Computed values

Ir(hfac)(CO)2* → Ir(CO)2* + hfac* on the Ir(111) surface, hfac: hexafluoroacetylacetonate; rev-vdW-DF2 (remark: this method puts whole depositions too far uphill); reaction energy (each species adsorbed separately) 0.14 eV
non-crystalline SiO2 with 4.1 surface OH groups per square nanometer, reaction O-H* + Hf(NO3)4 → O-Hf(NO3)3* + HNO3, cell footprint 1.45 nm²; optB88-vdW//r2SCAN+rVV10 (remark: not checked against measurements; one patch of a glass that a learned potential made; the slab has a lower form); reaction energy (from the separated reactants to the adsorbed products) -0.99 eV; reaction energy (from the separated reactants to the separated products) -0.35 eV; reaction energy (from the separated reactants to the separated products, with the surface annealed) -0.57 eV; desorption energy of the gaseous product 0.64 eV